r2SCAN+rVV10 run on W(CO)6 on an unpassivated Ge(100) wafer surface, p(2×2) with buckled dimers, non-dissociative adsorption, θ = 0.78 nm⁻² (remark: this method missed its lab check; at best metastable, as a reacted form is lower in r2SCAN+rVV10) finished: E_slab+ads − E_slab − E_ads,free = -0.51 eV
ωB97M-V//r2SCAN+rVV10 run on methylated amorphous SiO2 with 2.8 Si-CH3/nm² and 1.4 OH/nm² (model of SiOCH), reaction O-H* + Ru(dmpd)2 → O-Ru(dmpd)* + Hdmpd (Ru(dmpd)2 = bis(2,4-dimethylpentadienyl)ruthenium) at a full inhibitor layer of (dimethylamino)trimethylsilane (bound by SiMe3(NMe2) + H* → SiC3H9* + C2H7N; 0.7 per nm²), 1.45 nm² supercell (remark: not checked against measurements; one patch of a glass that a learned potential made; the slab may have a lower form) finished: transition-state energy referenced to the reactants at infinite separation = 1.03 eV, reaction barrier from the adsorbed state = 1.78 eV, shift of the transition-state energy by the inhibitor, inhibited less uninhibited surface, each at its best site = 0.62 eV, final-state energy with products adsorbed, relative to reactants at infinite separation = 0.29 eV, ΔEr for non-interacting reactants going to non-interacting products = 1.20 eV
RPBE ΔSCF on r2SCAN+rVV10 geometries run on O-covered Ir(111) (0.25 ML, fcc sites, 2×2), surface Ir atom (bonded to 9 Ir, and to C of the adsorbate; 1.2 Å below the adsorbate-free surface's top heavy atom; one of 2 alike) beside reacted dicobalt hexacarbonyl tert-butylacetylene (split into C10H10Co2O4 (on Ir), CO (on Ir and O) and CO2 (with O from the slab, with no bond to the surface)), surface coverage 0.98 nm⁻² (remark: its lab check passed, but had no case like this; other products may be lower) finished: EB(Ir 4f7/2) (EF = 0, calibrated to one experimental line) = 60.53 eV, Ir 4f7/2 CLS relative to the substrate component = -0.28 eV
hybrid DFT (HSE06) run on P42/nmc Hf0.5Zr0.5O2 containing 3.12 cation% La, 3.12 cation% Ga and compensating vacancies on 1.56% of O sites, fully relaxed Hf15Zr15LaGaO63 supercell, one special quasi-random structure (remark: the same calculation in r2SCAN+rVV10 missed its lab check; the tetragonal cell is distorted, and is tetragonal only on average; the cell is held, and may deform if free; linear only in small fields) finished: average low-frequency dielectric constant at constant strain = 41.8, smallest principal value of εr^S (static) = 19.8, middle principal static relative permittivity at fixed strain = 41.3, largest principal static relative permittivity ε^S = 64.4
DFT-PBEsol run on the 180° domain wall on (21-30) in wurtzite CdSe, an IDB* with a kink every 2½ cells, whose step moves those kinks, at +3% biaxial strain across the polar axis (remark: not checked against measurements) finished: domain-wall energy = 79.4 mJ/m², barrier to domain-wall propagation by one step, whole wall moving together = 49.4 mJ/m², polarization difference across the domain wall = 90.6 μC cm⁻²
r2SCAN+rVV10 run on Rh(111) with one in four surface atoms substituted by Pd (remark: the slab's magnetism may be an artefact; the added element's arrangement is assumed) finished: work function Φ = 5.2 eV
RPBE//r2SCAN+rVV10 run on (0001) surface of ruthenium carrying 8.9 F per nm² on the terrace, etch step *RuO + *F → RuOF(g) (the Ru is an adatom, and takes F from the terrace), 1.01 nm² surface cell (remark: not checked against measurements; its electronic state is in doubt; the initial surface has a lower form; the open-shell product is less sure) finished: ΔE to the separated products = 1.56 eV
DFT-PBEsol run on a 2-atom Rh cluster on W(110), lowest form found, unreacted with the surface (remark: the same calculation in r2SCAN+rVV10 missed its lab check) finished: −E_form per atom of the adsorbed cluster, relative to isolated adatoms (positive = stable) = 0.04 eV, ΔE for detaching one adatom to infinite separation on the surface = 0.08 eV, formation energy per metal atom (reference: bulk metal) = -0.45 eV, cohesive energy per atom of the adsorbed cluster, including its bonding to the surface, vs. free atoms (positive = bound) = 7.12 eV
r2SCAN+rVV10 run on MgCp2 adsorbed on Si(100)-(2×1), with one Cl on each dimer atom, non-dissociative adsorption, θ = 0.85 nm⁻² finished: net atoms-in-molecules (Bader) charge on the adsorbate = 0.02 e, vacuum level shift upon adsorption = -0.11 eV
RPBE//rev-vdW-DF2 run on C adlayer on the Al-terminated Al3Ti(110) surface, surface cell area 1.4 nm² (remark: not checked against measurements; the surface itself rearranges; may be far too high, as forms that rebuild the surface were set aside) finished: adsorbate formation energy averaged over the layer, 11.4 nm⁻², with chemical potentials set by CH4(g) and H2(g) = 2.16 eV
ωB97M-V//ωB97X-D3(BJ) run on gas-phase dissociation SnMeCl3⁺ → SnMeCl2 + Cl⁺ (remark: not checked against measurements) finished: dissociation energy (T = 0 K) = 6.31 eV
RPBE-D3//r2SCAN+rVV10 run on Mo(NMe2)4 adsorbed on bare α-MoO3(010), coverage 0.77 per nm², intact (remark: not checked against measurements; electrons probably enter the slab's conduction band, so it's sensitive to the cell and method) finished: E_slab+ads − E_slab − E_ads,free = -2.37 eV
LAK on r2SCAN geometries run on amorphous indium gallium oxide with an atomic In:Ga ratio of 1:1, O atom (bonded to 3 In and 1 Ga; 3.07 Å from the defect) at an O vacancy holding two H (charge +2; as one H on metal and a hydroxyl; the missing O was bonded to 1 In and 2 Ga; nearest metals Ga at 1.8 Å, Ga at 1.9 Å, In at 2.4 Å, Ga at 3.4 Å and In at 3.8 Å) (remark: such values missed their lab check; a learned potential made the glass; the sign means little, as η is near 1) finished: ¹⁷O NMR quadrupolar coupling parameter C_Q = 2.12 MHz
HSE06 on r2SCAN geometries run on a-InGaZnO4 at a low density of 4.75 g/cm³, O atom (bonded to 2 In and 1 Zn at 1.92 to 2.06 Å), defect-free, melt-quenched sample 1 (remark: such values missed their lab check; a learned potential made the glass) finished: ¹⁷O NMR quadrupolar coupling parameter C_Q = 5.19 MHz
PBEsol + transition-state theory with r2SCAN vibrations run on adsorbed Ca atom on the Si termination of R-3m CaSi2(0001), ideal surface with the energetically preferred termination (remark: the same calculation in r2SCAN missed its lab check on pure metals' adatoms; this ideal face wouldn't be stable in equilibrium) finished: log10 D of the defect itself, not weighted by its concentration, in cm²/s at 300 °C = -5.9, common logarithm of the surface mass-transport product δD (cm³/s) in stoichiometric material at 100 °C = -18.5, common logarithm of the surface mass-transport product δD (cm³/s) in stoichiometric material at 300 °C = -15.9, common logarithm of the surface mass-transport product δD (cm³/s) in stoichiometric material at 400 °C = -15.1
rev-vdW-DF2 run on hydroxyl-terminated monoclinic ZrO2(-111) with 2.3 terminal and 2.3 bridged OH per nm² plus 2.3 coadsorbed H2O per nm², band of the O-H stretch of OH bonded to Zr (3 modes per cell), cell area 1.3 nm² finished: ⟨d⟩ of the stretching bonds = 0.973 Å
detailed balance with unit sticking on RPBE//rev-vdW-DF2 run on CH3(ads) on TiSi2(021) (C49 structure, Si termination, a < c < b) (remark: the same calculation in rev-vdW-DF2 missed its lab check on binding energies) finished: log10 of the rate constant for desorption in s⁻¹ at 200 °C = -5.2, log10 of the rate constant for desorption in s⁻¹ at 300 °C = -1.4, log10 of the rate constant for desorption in s⁻¹ at 400 °C = 1.2
rev-vdW-DF2 run on CN overlayer on CoAl(110) with both Al and Co exposed, surface cell area 0.91 nm² (remark: the surface itself rearranges; at best metastable in rev-vdW-DF2) finished: electron work function at a surface coverage of 7.7 nm⁻² = 5.67 eV, adsorbate Bader charge, averaged over the adlayer, at 7.7 adsorbates/nm² = -1.21 e, electron work function at a surface coverage of 9.9 nm⁻² = 7.43 eV, adsorbate Bader charge, averaged over the adlayer, at 9.9 adsorbates/nm² = -1.00 e
ωB97M-V/SMD//B3LYP-D4 with 12 explicit outer waters run on [CrF(H2O)5]⁺(aq), octahedral, S = 2 finished: net IAO charge on the outer-sphere waters = 0.31 e
ωB97M-V//PBE0-D3(BJ) run on gaseous PdCl2 (remark: spin-orbit coupling is treated only roughly) finished: ground-state spin multiplicity = 3
r2SCAN+rVV10 run on polar Pca2₁ ZrO2 containing Al on 6.25% of cation sites together with compensating O-site vacancies on 1.56% of O sites, coherent with the (001) plane of the polar phase at 0% biaxial strain, in its own most stable orientation, one SQS supercell (Zr30Al2O63) finished: cell volume normalized per cation site = 33.60 Å3, σ∥ (mean in-plane stress, tensile positive) = 0.0 GPa
rev-vdW-DF2 run on Ta_Ni in δ-Ni2Si(100) (Ni-terminated, 4.4 Å below the surface), shortest axis b, longest axis c (remark: run without spin, though it may be magnetic) finished: vertical offset of Ta above the highest atoms of the clean substrate = -4.17 Å, displacement Δr of Ta from its nominal lattice site = 0.23 Å, r(Ta–nearest Si) = 2.56 Å, r(Ta–nearest Ni) = 2.57 Å, Bader charge of the tantalum atom = 1.06 e, greatest distance moved by a host atom = 0.39 Å
r2SCAN-D4//ωB97X-D3(BJ) run on EI fragmentation VO(NH2) + e⁻ → [NH2]⁺ + VO + 2e⁻ (gas phase) (remark: not checked against measurements) finished: thermochemical threshold at 0 K = 14.26 eV
HSE06 (relaxed in HSE06) + transition-state theory with r2SCAN prefactors run on interstitial H in amorphous In-Ga-Zn oxide (In:Ga:Zn = 3:1:2), 168-atom sample no. 6 (remark: a learned potential made the glass; the activation energy is too high, to judge by measurements; the highest saddle's energy is only estimated; corrected for the glass's own relaxation) finished: log10 of the defect diffusion coefficient in cm²/s for charge state +1 at 100 °C = -16.7, log10 of the defect diffusion coefficient in cm²/s for charge state +1 at 200 °C = -13.6, log10 of the defect diffusion coefficient in cm²/s for charge state +1 at 300 °C = -11.6, log10 of the defect diffusion coefficient in cm²/s for charge state +1 at 400 °C = -10.2
rev-vdW-DF2//r2SCAN+rVV10 run on 5-fold site on the ScF3(100) surface, ligand transfer F* + AlCl(CH3)2 → CH3* + AlFCl(CH3), which hands CH3 to a top Sc atom (originally bonded to 5 F), 1.62 nm² surface cell (remark: not checked against measurements) finished: E_ads before reaction (negative = bound) = -1.93 eV, reaction energy before product desorption, relative to the separated reactants = -1.29 eV, overall reaction energy for the lowest-energy surface structure found, separated reactants to separated products = 1.01 eV
ωB97M-V//ωB97X-D3(BJ) run on gas-phase ion-pair formation e⁻ + MoO2MeCl → MoO2Cl⁻ + CH3⁺ + e⁻ (remark: not checked against measurements; a ground state's spin is unsure) finished: thermochemical threshold at 0 K = 10.09 eV
PBE0-D3(BJ)/SMD//B3LYP-D4 with 12 explicit outer waters run on the aqueous equilibrium [In(H2PO4)(H2O)5]²⁺ + H2PO4⁻ ⇌ [In(H2PO4)2(H2O)4]⁺ + H2O, ligand, in any protonation state: phosphate (remark: the same calculation in ωB97M-V/SMD missed its lab check; the method's mean absolute error on like measurements is 2.2 log units) finished: binding constant expressed as log10 K at 25 °C = 1.8
DFT (r2SCAN) run on GaP, Sn replacing P (Sn_P), q = -1 finished: radial distance R of the 4 nearest Ga atoms from Sn = 2.50 Å, stretching force constant between tin and each of its 4 nearest gallium atoms = 8.7 eV/Å²
rev-vdW-DF2 run on SiH4 adsorbed on Si-terminated NbSi2(10-12) (remark: this method missed its lab check; some starts fell apart, so it may be short-lived) finished: chemisorption or physisorption energy (negative if bound) = -0.85 eV
B2GP-PLYP-D3(BJ)//ωB97X-D3(BJ) run on gas-phase ion-pair formation e⁻ + SnCl4(SMe2) → SnCl4⁻ + Me2S⁺ + e⁻ (remark: not checked against measurements) finished: thermochemical threshold at 0 K = 6.62 eV
a collision-limit estimate on PBE0-D3(BJ) run on the gas-phase reaction NbH5 → NbH4 + H (remark: not checked against measurements) finished: log10 of an upper bound on the high-pressure rate constant in s⁻¹ at 200 °C = -9.1, log10 of an upper bound on the high-pressure rate constant in s⁻¹ at 300 °C = -4.7, log10 of an upper bound on the high-pressure rate constant in s⁻¹ at 400 °C = -1.7
HSE06 on r2SCAN geometries run on amorphous indium gallium oxide with an atomic In:Ga ratio of 2:1, O atom (bonded to 2 In and 1 Ga; 2.49 Å from the defect) at interstitial H (charge +1; as a hydroxyl; nearest metals Ga at 2.4 Å, In at 2.7 Å, Ga at 2.8 Å, Ga at 3.0 Å and In at 3.2 Å) (remark: such values missed their lab check; a learned potential made the glass) finished: ¹⁷O NMR quadrupolar coupling parameter C_Q = 6.26 MHz